Computed values

| compound | space group | system | functional | remark | result |
|---|---|---|---|---|---|
| Be2CuBS4 | P-42m, #111 | temperature: 300 | HSE | - | HSE06 BTE lattice thermal conductivity κL in the best-conducting direction at 300 K 21.20 W/m·K; average isotopically pure lattice thermal conductivity at 300 K (BTE, HSE06) 21.59 W/m·K; HSE06-BTE ratio of four-phonon to total scattering for heat-conducting modes at T = 300 K 6.0 %; phonon mean free path at 50% cumulative lattice thermal conductivity at 300 K (BTE, HSE06) 148.2 nm; lattice contribution to the a-axis thermal conductivity at 300 K (HSE06 + BTE) 20.73 W/m·K; HSE06 phonon thermal conductivity in the b direction at 300 K from Boltzmann transport theory 20.73 W/m·K |
| Be4Ba3Si4B4O21 | Pmn21, #31 | - | G₀W₀@r2SCAN (with r2SCAN's spin-orbit coupling added) | - | calculated min. direct gap (G0W0, incl. SOC) 9.56 eV; calculated ΔEg (direct minus fundamental, SOC-corrected G0W0) 0.06 eV |
| SrTl2Te2 | P-3m1, #164 | - | HSE | - | calculated bandgap energy 1.34 eV |
| NbNS | R-3m | - | HSE | - | calculated smallest direct gap 1.03 eV; calculated SOC-corrected band gap 0.97 eV; density 4.50 g/cm3; signed distance to the hull of all other phases (positive above) 15 meV per atom |
| Y4BaSi5O17 | P21/m, #11 | - | first-order quasi-harmonic phonons in HSE06 (with r2SCAN's k-mesh correction) | - | HSE06 volume at 300 K including vibrational effects 13.49 A^3/atom; degree of cancellation of the positive part of the thermal expansion by negative-γ phonon modes at 300 K with the HSE06 hybrid functional 22 % |
| Be3IrLa3B2 | P-62m, #189 | - | r²SCAN | - | B0 89 GPa |
| Ga4HgAs4Te | P1, #1 | - | r2SCAN+rVV10 | - | B0 65 GPa |
| MgTe(01-12) slab | R-3m, #166 | - | r2SCAN+rVV10 | - | γ_surf 0.58 J/m² |
| Be2GeO4 | R-3, #148 | temperature: 300 | Boltzmann equation in PET-MAD, on a structure that the potential relaxed and DFT didn't | - | average lattice thermal conductivity at 300 K from the Boltzmann transport equation with a machine-learned potential 29.94 W/m·K; lattice thermal conductivity along the most conductive direction at 300 K from the Boltzmann transport equation with a machine-learned potential 38.23 W/m·K; lowest principal lattice thermal conductivity (LTC) at 300 K from a phonon BTE calculation with a machine learning potential (MLP) 25.80 W/m·K; max-to-min anisotropy ratio of the phonon thermal conductivity at 300 K from BTE calculations with a machine-learned force field 1.48; MLIP-BTE average κ_lat at 300 K with no isotope scattering 31.43 W/m·K; mean ratio of phonon linewidth to phonon frequency at 300 K from the Boltzmann equation with MLIP force constants 0.41 % |
| NbTaLa2O2N4(010) slab | Pmn21, #31 | - | r²SCAN | - | γ_surf 1.25 J/m² |
| GaCr3 | Fm-3m, #225 | - | r²SCAN | - | rigidity modulus 98 GPa; Young's modulus of elasticity 228 GPa |
| HfAsTe | Immm, #71 | - | r²SCAN | - | volume per atom 22.5 A^3/atom |
| Ti3Mg2O8(201) slab | P-1, #2 | - | r²SCAN | - | γ_surf 1.23 J/m² |
| RhFe5O9 | P3c1, #158 | - | r²SCAN | - | net magnetic moment μ 0.00 Bohr magnetons per atom |
| RhNb2B2 | P4/mnc, #128 | - | r²SCAN | - | density 8.66 g/cm3; signed distance to the hull of all other phases (positive above) 76 meV per atom; E_coh 6.83 eV/atom; electronic density of states at the Fermi level N(EF) 0.63 per eV per atom |
| AlGaIn2Te4 | P3m1, #156 | carriers: holes | PBEsol, with the gap widened to HSE06's | - | electronic dielectric constant with a scissor shift to the HSE06 band gap 7.5; static permittivity εs (HSE06-corrected band gap) 9.4 |
| cubic TaKO3 | - | - | at 0 K, the Pockels tensor | - | maximum clamped Pockels coefficient r^S 0.00 pm/V; maximum clamped n³r/ε (ε along the applied field) 0.00 pm/V; n³r^S in the optimum orientation 0.0 pm/V |
| Si4TeS2 | Pmn21, #31 | temperature: 900, bands: hse06, carriers: holes, doping: 19 | strained cells' stresses (r2SCAN+rVV10) | - | AMSET input longitudinal modulus 51 GPa |
| CoNiO3 | R-3, #148 | - | r2SCAN+U | - | max. atomic moment 1.33 Bohr magnetons; magnetization 0.26 T; ferromagnetic stabilization energy relative to the lowest competing magnetic order 61 meV per magnetic atom |
| HfVP | Pnma | - | r²SCAN | - | net magnetic moment μ 0.00 Bohr magnetons per atom |
| SnPd5Te2 | I4/mmm, #139 | - | r2SCAN+rVV10 | - | calculated bandgap energy 0.00 eV |
| PdFeNaO4 | P2/m, #10 | - | r2SCAN+U | - | heat of formation -1.31 eV/atom |
| half-Heusler NiTiSb(100) slab | - | spin-unpolarized | LDA | - | work function 4.39 eV |
| WTa2Dy2EuN6 | Cmcm, #63 | - | r²SCAN | - | B0 257 GPa |
| Be2Li4P2Se | P-3m1, #164 | - | HSE06+D3 | - | calculated bandgap energy 1.92 eV |
| VNi13O16 | P4/mmm, #123 | - | r2SCAN+U | the magnetic order is undecided | max. atomic moment 1.67 Bohr magnetons; magnetization 0.04 T |
| spinel MnCr2S4 | Fd-3m | - | r²SCAN | - | density 3.70 g/cm3; signed distance to the hull of all other phases (positive above) -26 meV per atom; E_coh 4.25 eV/atom |
| NbF4 | I4/mmm, #139 | - | Boltzmann equation in r2SCAN+rVV10 | - | relative coherence contribution to the lattice thermal conductivity at 300 K (BTE, r2SCAN) 12.00 %; ratio of the largest to the smallest principal lattice thermal conductivity at 300 K in r2SCAN with van der Waals interactions 3.2; mean fractional phonon linewidth ⟨Γ/ω⟩ at T = 300 K from vdW-corrected r²SCAN 5.4 % |
| NbSc4P5(110) slab | I4/mmm, #139 | - | r²SCAN | - | γ_surf 0.74 J/m² |
| CdIr2Se4 | P-3m1 | - | HSE | - | lattice contribution to the a-axis thermal conductivity at 300 K (HSE06 + BTE) 1.86 W/m·K; HSE06 phonon thermal conductivity in the b direction at 300 K from Boltzmann transport theory 1.86 W/m·K; c-axis lattice thermal conductivity at 300 K from the Boltzmann transport equation with HSE06 0.56 W/m·K; phonon mean free path at 50% cumulative lattice thermal conductivity at 300 K (BTE, HSE06) 8.5 nm; average isotopically pure lattice thermal conductivity at 300 K (BTE, HSE06) 1.44 W/m·K; HSE06-BTE ratio of four-phonon to total scattering for heat-conducting modes at T = 300 K 21.6 % |
| Y4Sb3Te5 | P-42m | - | r2SCAN+rVV10 | - | rigidity modulus 37 GPa; Young's modulus of elasticity 95 GPa |
| LiIn2S4 | Fd-3m | - | r2SCAN+rVV10 | - | rigidity modulus 14 GPa; Young's modulus of elasticity 39 GPa |